First-principles data

Formula, Case, Functional, Remark, Charge state of lowest formation energy over the whole Ge band gap [e]
Ge dangling bond (Ge_3≡Ge•) with added Cl near the HfO2/Ge(001) interface, "interface 2 (lower Ge(001) face in contact with HfO2), 0.6 Å into the Ge", HSE06, one site in one model; shallow levels aren't counted; a lower structure may be missing; the passivant also bonds to other atoms; includes a wider rearrangement of the stack, 0.00
Ge dangling bond (backed by three Ge) with added H near the interface of nitrided GeO2 on Ge(001), at a depth of 0.9 Å in the Ge from interface 2, HSE06, one site in one model; shallow levels aren't counted; a lower structure may be missing, 0.00
Ge dangling bond (backed by two Ge and one O) with P in place of the Ge near the interface of Al2O3 on Ge(001), "interface 2 (lower Ge(001) face in contact with Al2O3), 0.2 Å into the Ge", HSE06, one site in one model; shallow levels aren't counted, 0.00
germanium dangling bond back-bonded to three germanium atoms near the interface of SiO2 with Ge(001), at a depth of 0.7 Å in the Ge from interface 1, TASK, one site in one model; shallow levels aren't counted, -1